compound & system & functional & remark & cation layer 1 effective coordination number (layers numbered from the surface, mean of top and bottom) & cation layer 2 effective coordination number (layers numbered from the surface, mean of top and bottom) & cation layer 3 effective coordination number (layers numbered from the surface, mean of top and bottom) \\
\hline
a free-standing (211) film of 5 cation layers cut from antipolar orthorhombic (Pbca) HfO2 & indexed on a 10.0 × 5.2 × 5.0 Å cell, with 8 H2O taken up on each face per 89 Å² cell & r2SCAN+rVV10 & not checked against measurements & 6.8 & 6.8 & 6.9 \\